DFT results

PBE0-D3(BJ) gives gaseous Sn(NH2)4 a Sn-N internuclear separation (center-ligand) of 2.022 Å, an intrinsic atomic orbital (IAO) charge of the central Sn atom of 1.55 e and a QTAIM atomic charge q(Sn) at the central atom of 2.17 e.